Zr₂CS MAX phase was studied in DFT (r2SCAN), where its shear modulus equals 123 GPa and its Young's modulus equals 298 GPa.

K₂LiScF₆ (R3̄m) was studied in hybrid DFT (HSE06), where its calculated least direct gap equals 9.30 eV, its density equals 2.80 g/cm³ and its energy above competing phases equals 15 meV/atom.

NaFeCrO₅ (P2₁) was studied in r2SCAN+U, where its largest atomic moment equals 3.69 μB, its magnetisation equals 0.00 T and its lead of parallel spins over the best other order equals -248.6 meV per magnetic atom.

Within r2SCAN+U, Rb₃VF₅ (P6₃/mcm) is found to have a volume of 18 Å³ per atom.

RbBi₂F₇ (P3̄m1) was studied in hybrid DFT (HSE06), where its volume equals 16 Å³ per atom.

Ta₂CoC₂ (Immm) was studied in DFT (r2SCAN), where its largest atomic moment equals 0.19 μB, its magnetisation equals 0.06 T, its size of the spin polarisation at Fermi level equals 3 % and its lead of parallel spins over the best other order equals 0.0 meV per magnetic atom.

Within DFT (r2SCAN), Sr₂Ru₃PdAs₄ (C222) is found to have a volume of 20 Å³ per atom.

Within DFT (r2SCAN), RhPtBi3Sb (C2/m) is found to have a volume of 25 Å³ per atom.